1. w-AlN, Hf-on-Al substitution (Hf_{Al}), spin-polarized, total moment 1 μB at charge state 0 and 2 μB at charge state -1: DFT-HSE06 (remark: the spin is unsure; such values missed their lab check) relaxation energy (charge 0, from the geometry of charge -1) 0.93 eV, Huang Rhys factor (charge 0, from the geometry of charge -1) 23, effective phonon energy (charge 0, along the 0/-1 configuration coordinate) 35 meV, relaxation energy (charge -1, from the geometry of charge 0) 0.79 eV, Huang Rhys factor (charge -1, from the geometry of charge 0) 19, effective phonon energy (charge -1, along the 0/-1 configuration coordinate) 35 meV
2. amorphous indium zinc oxide with an atomic In:Zn ratio of 5:1, O atom (bonded to 3 In and 1 Zn; 3.71 Å from the defect) at interstitial H (charge +1; as a hydroxyl; nearest metals In at 2.6 Å, In at 2.7 Å, In at 2.8 Å, In at 2.9 Å and In at 3.1 Å): DFT-r2SCAN (remark: not checked against measurements; a learned potential made the glass; without the cell's charged background, about 0.2 eV higher per unit of positive charge; with the core hole its sign may differ) initial-state O 1s binding-energy shift (relative to its element's mean in the defect-free film) 0.17 eV, initial-state O 1s binding-energy shift (relative to the same atom without the defect) 0.14 eV
3. gaseous AlMe(OAc), name: (acetato)(methyl)aluminium: binary-encounter-Bethe (BEB) theory on G0W0 levels//ωB97X-D3(BJ) (remark: not checked against measurements) electron energy at the peak of the ionization cross section 76 eV
4. gas-phase dissociative electron attachment e⁻ + LaCl2(OtBu) → LaCl(OtBu)⁻ + Cl: PBE0-D3(BJ)//ωB97X-D3(BJ) (remark: not checked against measurements) thermochemical threshold energy at 0 K 4.38 eV
5. AlV2C in P6_3/mmc, MAX phase, uniaxial tension along [2-1-10], all other stress components relaxed: DFT-r2SCAN (remark: run without spin, though a magnetic state lies lower at the highest stress) transverse strain (perpendicular to the load and to [0001], at 1% tensile strain) -0.2 %, transverse strain (perpendicular to the load and to [0001], at 2.5% tensile strain) -0.4 %, transverse strain (perpendicular to the load and to [0001], at 5% tensile strain) -0.9 %, transverse strain (perpendicular to the load and to [0001], at 7.5% tensile strain) -1.4 %, transverse strain (perpendicular to the load and to [0001], at 10% tensile strain) -1.8 %, transverse strain (perpendicular to the load and to [0001], at 12.5% tensile strain) -2.0 %
6. a shorted capacitor of polar (Pca21) Hf0.5Zr0.5O2 (001) between Ti-ended TiN(111) electrodes, 8 cation planes thick, ordered alloy, rock-salt TiN strained to fit the film, abrupt single-domain model, polarization counted from cubic fluorite, with 1/2 O removed and 1/2 F added for each outermost cation at its top interface, polarized away from the top interface, at the interface that the polarization points toward: r2SCAN+rVV10 (remark: not checked against measurements; the film became distorted at an interface; the film reconstructed here) distance from the film's outermost cations to the electrode's first plane 2.63 Å, buckling of the electrode's first plane 0.22 Å, Bader charge of the nearer half of the electrode 5.83 e/nm², mean Bader charge of the film's outermost O -1.41 e, greatest height of the film's O beyond its outermost cations 1.54 Å
7. initially bare rutile GeO2(110), after adsorbing 3.7 HF per nm², reaction HF(g) → HF(surface, split or whole), 1.07 nm² cell: r2SCAN+rVV10 (remark: not checked against measurements; sensitive to the slab's thickness) mean reaction energy (from zero up to this coverage) -1.79 eV, mean reaction energy (from 2.8 per nm² up to this coverage) -1.46 eV
8. aqueous Ge–N bond cleavage by H2O in GeF3-NHGe(OH)3 (oxidized Ge nitride surface cluster), associative pathway in pure water, 3 extra explicit H2O: r2SCAN-D4/SMD//B3LYP-D4 (remark: this method missed its lab check) Gibbs energy of the fourth intermediate relative to the separated reactants (adduct, 25 °C) -71.9 kJ/mol, Gibbs energy of the fifth transition state relative to the separated reactants (Ge-N breaks, 25 °C) -28.5 kJ/mol, Gibbs energy of the product complex relative to the separated reactants (25 °C) -85.3 kJ/mol
9. low-density a-InGaZnO4 model with ρ = 4.75 g·cm⁻³, O atom (neighbours Ga at 1.77 Å (which has 4 O), Ga at 1.79 Å (4 O); 2.46 Å from the defect) at an O vacancy (charge 0; the missing O was bonded to 1 In, 2 Ga and 1 Zn; nearest metals Ga at 1.6 Å, In at 2.1 Å, Ga at 2.2 Å, Zn at 2.5 Å and Ga at 2.9 Å), 1 eV broadening, energies calibrated against the measured ZnO peak: r2SCAN with half a core hole (remark: not checked against measurements; a learned potential made the glass) peak cross-section of the O K-edge absorption (1st of 3 peaks) 0.97 Mb, peak cross-section of the O K-edge absorption (2nd of 3 peaks) 1.01 Mb, peak cross-section of the O K-edge absorption (3rd of 3 peaks) 0.53 Mb
10. In-Ga-Zn oxide (amorphous, 5:1:6 metal atomic ratio), H atom (neighbours In at 1.73 Å (which has 3 O), In at 2.20 Å (4 O); nearest O at 2.39 and 2.71 Å) at an O vacancy holding one H (charge +1; as H on metal; the missing O was bonded to 2 In and 2 Zn; nearest metals Zn at 2.0 Å, In at 2.1 Å, In at 2.1 Å, Ga at 3.7 Å and Ga at 3.7 Å): LAK on r2SCAN geometries (remark: such values missed their lab check, which had only other elements; a learned potential made the glass; includes a lasting rearrangement of the glass) quadrupole coupling C_Q of ²H 0.069 MHz, field-gradient asymmetry η 0.30
11. In-Ga-Zn oxide (amorphous, 2:1:2 metal atomic ratio), Ga atom (bonded to 4 O at 1.80 to 1.89 Å) (the highest in coupling of 3 such), quenched structure 6, no defects: DFT-r2SCAN (remark: such values missed their lab check; a learned potential made the glass) quadrupole coupling C_Q of ⁷¹Ga 17.9 MHz, field-gradient asymmetry η 0.65
12. HfZrO4 in Pc, vacancy of Hf, net spin 1 μB at charge -3 and 0 μB at charge -4: HISS + one-dimensional multiphonon theory with HSE06 coupling (remark: one charge is never the lowest (negative U); the host also self-traps holes; from an extrapolated curve; near or past the s-wave limit, so it only shows fast capture; such values missed their lab check badly, and real capture can be far faster) direct multiphonon capture cross-section at 300 K (hole capture at charge -4) 1.5e-14 cm²
13. β-Si3N4(0001) with 6.0 OH and 6.0 NH per nm², etch step (*N)SiF3 + HF(g) → *NH + SiF4(g) (HF breaking the last Si-N back bond, with a neighbouring group of the surface as the proton's relay; once the site has reacted with 2 HF), 1.50 nm² cell: RPBE//r2SCAN+rVV10 (remark: r2SCAN+rVV10 missed its lab check on barriers; a lower path may exist; the surface is metastable, as it has a lower form) activation barrier (from the adsorbed state) 2.00 eV, transition-state energy (relative to the separated reactants) 1.71 eV, reverse barrier (from the adsorbed products) 2.57 eV
14. atomic N on the Si-terminated MnP-type RhSi(011) surface, axes b < a < c, the most weakly bound atom of an adsorbed layer of 5.1 N atoms/nm² (4 per cell), with the others left on the surface, most stable site: rev-vdW-DF2 (remark: metastable, as a structure with another adatom moved lies lower) largest displacement of a host atom (in the cell, from all its N atoms together) 1.01 Å, strain energy of the host lattice (in the cell, from all its N atoms together) 3.80 eV
15. Hf substituted at the Ta position in non-crystalline Ta40W35Si25, mean across local environments, one per site: DFT-r2SCAN (remark: a learned potential made the glass) Bader charge of Hf 1.29 e, Bader volume of Hf 13.2 Å³, magnetic moment of Hf 0 μB, distance from Hf to its nearest atom 2.58 Å
16. antiferrodistortive TiSrO3, Al–H defect pair (Al_{Ti}–H_{i}), charge +1, spin 1/2, about C1 symmetry, nucleus: O with 1 H at 1.82 Å, 1 Al at 1.89 Å, 1 Ti at 2.22 Å and 3 Sr at 2.71 to 2.86 Å, 2.37 Å from the atom with the most spin: DD-PBE0 on HSE06 geometries (remark: some of the distortion may be the host's own) isotropic ¹⁷O hyperfine coupling a -38.0 MHz, axial ¹⁷O hyperfine coupling b (A∥ = a + 2b) -64.7 MHz, quadrupole coupling eQVzz/h of ¹⁷O -6.46 MHz, net spin on the atom (in its Voronoi cell) 0.412 electrons
17. In-Ga-Zn oxide (amorphous, 2:3:1 metal atomic ratio), O atom (bonded to 2 Ga and 1 Zn; 3.91 Å from the defect) at interstitial H (charge -1; as H on metal; nearest metals Ga at 1.6 Å, Ga at 2.3 Å, Ga at 2.5 Å, Ga at 2.7 Å and Ga at 3.0 Å): HSE06 on r2SCAN geometries (remark: such values missed their lab check; a learned potential made the glass; usually not the lowest form at this charge) quadrupole coupling C_Q of ¹⁷O 5.80 MHz
18. NH2 on an otherwise clean Nb(110) surface, 0.81 intact molecules per nm²: rev-vdW-DF2 shortest bond from adsorbate N to surface Nb 2.25 Å
19. centrosymmetric orthorhombic Hf0.5Zr0.5O2 (Pbcn), polar-phase (101) in-plane lattice, ε∥ = +3%, this phase in its lowest-energy epitaxial orientation, single quasirandom Hf16Zr16O64 supercell: DFT (LDA) (remark: not checked against measurements) energy relative to the polar Pca21 film 78.3 meV per formula unit
20. bixbyite In2O3 in Ia-3, Sn–vacancy defect pair (Sn_{In}–V_{In}), on In bonded to 6 O at 2.18 Å on average and In bonded to 6 O at 2.19 Å on average, magnetization 2 μB per cell at charge +2 and 1 μB per cell at charge +1: HISS (remark: the host also self-traps holes; such values missed their lab check) vertical photoionization energy (hole release from charge +2) 2.39 eV
21. amorphous gallium zinc oxide with an atomic Ga:Zn ratio of 5:1, Zn atom (neighbours O at 1.92, 1.92 and 1.96 Å; H at 1.62 Å; nearest metal Ga at 2.85 Å; 1.62 Å from the defect) at interstitial H (charge -1; as H on metal; nearest metals Zn at 1.6 Å, Ga at 1.8 Å, Ga at 2.7 Å, Ga at 2.8 Å and Ga at 2.8 Å): LAK on r2SCAN geometries (remark: such values missed their lab check; a learned potential made the glass; usually not the lowest form at this charge; the sign means little, as η is near 1) quadrupole coupling C_Q of ⁶⁷Zn -9.1 MHz, field-gradient asymmetry η 0.92
22. product complex of the gas-phase silylation Cu(iPr-amd) + SiH2Cl2 → Cu(SiHCl2) + HiPr-amd, singlet; HiPr-amd: N,N'-diisopropylacetamidine, iPr-amd: N,N'-diisopropylacetamidinate: ωB97X-D3(BJ) Cu-N distance (bond that the reaction breaks) 1.96 Å, Cu-N Mayer bond order (bond that the reaction breaks) 0.53, H-Si distance (bond that the reaction breaks) 5.90 Å, H-Si Mayer bond order (bond that the reaction breaks) 0.00, Cu-Si distance (bond that the reaction forms) 2.24 Å, Cu-Si Mayer bond order (bond that the reaction forms) 0.97
23. monoclinic ZrO2, Pd-on-Zr substitution (Pd_{Zr}), total magnetic moment 1 μB for q = -1 and 0 μB for q = -2, metastable configuration at q = -1: DFT-r2SCAN (remark: the host also self-traps holes; such energies were too low in their lab check) vertical emission energy if radiative (hole capture at charge -2) 0.53 eV, vertical photoionization energy (hole release from charge -1) 2.82 eV
24. alpha-quartz SiO2 in P3_221, Al–F defect pair (Al_{Si}–F_{i}), spin-polarized, total moment 1 μB at charge state +1 and 0 μB at charge state 0: r2SCAN + one-dimensional multiphonon theory with HSE06 coupling (remark: the same atoms are lower as another defect; one charge would lose its carrier to a band; depends on the cell's size; such values missed their lab check badly, and real capture can be far faster) direct multiphonon capture cross-section at 300 K (hole capture at charge 0) 4.9e-19 cm²
25. β-Ga2O3 in C2/m, Cl–Li defect pair (Cl_{O}–Li_{Ga}), charge state 0, S = 1/2, at the Ga site coordinated by 4 O (mean bond length 1.84 Å) and the O site coordinated by 3 Ga (mean bond length 1.91 Å), approximately C1 symmetry: DD-PBE0 on HSE06 geometries net spin on all the Cl atoms 0.01 electrons, net spin on all the Ga atoms -0.02 electrons, net spin on all the Li atoms -0.01 electrons, net spin on all the O atoms 1.01 electrons
26. gas-phase dissociative ionization e⁻ + ScH(NEtMe)2 → ScH(NEtMe) + NEtMe⁺ (rearranged) + 2 e⁻: ωB97M-V//ωB97X-D3(BJ) (remark: not checked against measurements) thermochemical threshold energy at 0 K 8.95 eV
27. Ni2Si in Pnma, P diffusing interstitially, in its stable configuration P displaces Si and occupies its site, at the highest-energy transition state for 3D diffusion, P coordinated by 5 Ni and 2 Si: DFT-r2SCAN shortest P-Ni distance 2.00 Å, shortest P-Si distance 2.10 Å, distance of P from the nearest ideal Ni site 1.39 Å, length of P's hop 1.62 Å
28. NH3 adsorbed on Mo(110) precovered with 1.8 CH2CHCHCH2 per nm², 1.12 nm² cell: optB88-vdW//rev-vdW-DF2 (remark: the same calculation in rev-vdW-DF2 missed its lab check on clean surfaces; the layer has a lower arrangement that the search missed) adsorption energy (negative if bound) -0.95 eV, change in adsorption energy from the clean surface (positive if weaker) 0.16 eV
29. gaseous SiMe3(nPr), name: trimethyl(propyl)silane: binary-encounter-Bethe (BEB) theory on G0W0 levels//ωB97X-D3(BJ) (remark: not checked against measurements) electron-impact ionization rate coefficient (Maxwellian electrons, kT = 2 eV) 4.1e-16 m³/s, electron-impact ionization rate coefficient (Maxwellian electrons, kT = 3 eV) 3.9e-15 m³/s, electron-impact ionization rate coefficient (Maxwellian electrons, kT = 5 eV) 2.8e-14 m³/s, electron-impact ionization rate coefficient (Maxwellian electrons, kT = 10 eV) 1.5e-13 m³/s
30. adsorbed Mn cluster of size n = 6 on an isolated MoS2 monolayer with a 1/16 fraction of S vacancies in its top S plane, unreacted adsorbed state: r2SCAN+rVV10 (remark: this method missed its lab check; the program warned about an electronic state; its magnetic state differs between methods; the flat form isn't level) energy of the heaped or upright form less the flat-lying form -0.60 eV
31. N on O's site near the interface of amorphous SiO2 on amorphous InGaZnO4, 1.3 Å into the amorphous InGaZnO4 from interface 1, at a site bonded to 1 Ga + 2 In, Fermi level at the VBM of amorphous InGaZnO4, against N2 molecules and O2 molecules: HISS (remark: one site in one model; includes a wider rearrangement of the stack; not converged with the cell's size; not checked against measurements) formation energy (charge +3) -1.73 eV, formation energy (charge +2) 0.79 eV
32. SiO2/Si3N4 stack, Si atom (bonded to 4 N at 1.70 to 1.75 Å; 2.8 Å from the defect's centre; 6.2 Å into the amorphous Si3N4 from the other interface) at interstitial Si (charge +2; 6.8 Å into the amorphous Si3N4 from the interface) in a stack: r2SCAN ΔSCF on HSE06 geometries (remark: atoms' shifts narrowly missed their lab check; one small model of the interface; includes a wider rearrangement of the stack; a bond of the stack has broken; the frozen core made Si's shifts 12% too large in test molecules; not converged with the cell's size) core-level Si 2p binding-energy shift (relative to the mean line inside the amorphous Si3N4 without the defect) 0.32 eV